First-principles data

## SnBr₂I₂ (C2/c), under 1.5 GPa
rVV10 results
minimum optical phonon frequency ω_min at the Γ point (imaginary modes negative): 25.81 cm^-1

## La3Y3Bi3Te2Se (Cm), at 1 GPa
DFT (r2SCAN) results
minimum optical phonon frequency ω_min at the Γ point (imaginary modes negative): 51.94 cm^-1

## Ta₂ZnC (R3̄m)
PET-MAD-S 1.6 (machine-learned potential) results
minimum optical phonon frequency ω_min at the Γ point (imaginary modes negative): 119.8 cm^-1

## PdSnSb₂ (Cmmm)
DFT-PBEsol results
minimum optical phonon frequency ω_min at the Γ point (imaginary modes negative): 58.58 cm^-1

## ordered Sr₀.₂Ca₀.₈S (C2/m)
MACE-MPA-0 (machine-learned potential) results
minimum optical phonon frequency ω_min at the Γ point (imaginary modes negative): 93.53 cm^-1

## Pb2Zn2STe3 (Pm)
DFT-PBEsol results
minimum optical phonon frequency ω_min at the Γ point (imaginary modes negative): 29.09 cm^-1

## NaAlSe₂O₈ (C2/m)
DFT-PBEsol results
minimum optical phonon frequency ω_min at the Γ point (imaginary modes negative): 76.35 cm^-1
average electronic part of the relative permittivity: 2.896
orientationally averaged refractive index in the long-wavelength limit: 1.702

## Mg₃SnTe₄ (P4/mmm)
vdW-DF results
minimum optical phonon frequency ω_min at the Γ point (imaginary modes negative): 41.11 cm^-1

## SrCoS₂O₈ (C2/m)
HISS results
minimum optical phonon frequency ω_min at the Γ point (imaginary modes negative): -158.2 cm^-1

## TiV3In2C2 (P3m1)
PET-MAD-S 1.6 (machine-learned potential) results
minimum optical phonon frequency ω_min at the Γ point (imaginary modes negative): 64.67 cm^-1

## WIr₃O₈ (R3̄)
PET-MAD-S 1.6 (machine-learned potential) results
minimum optical phonon frequency ω_min at the Γ point (imaginary modes negative): 78.41 cm^-1

## CsSnH (Ama2)
DFT (r2SCAN) results
minimum optical phonon frequency ω_min at the Γ point (imaginary modes negative): 38.53 cm^-1

## isoferroplatinum (FePt₃), +1.6% biaxial strain in (001), no Poisson relaxation
MEAM (force field) results
remark: not the ground state
minimum optical phonon frequency ω_min at the Γ point (imaginary modes negative): 111.3 cm^-1

## YScO₄ (Cm), under 9 GPa
hybrid DFT (HSE06) results
minimum optical phonon frequency ω_min at the Γ point (imaginary modes negative): 175.4 cm^-1

## Ag₂ZnTiTe₄ (I4̄)
PET-OMat-S (machine-learned potential) results
minimum optical phonon frequency ω_min at the Γ point (imaginary modes negative): 32.54 cm^-1

## TiAu₄Al (Cmmm)
hybrid DFT (HSE06) results
minimum optical phonon frequency ω_min at the Γ point (imaginary modes negative): 36.41 cm^-1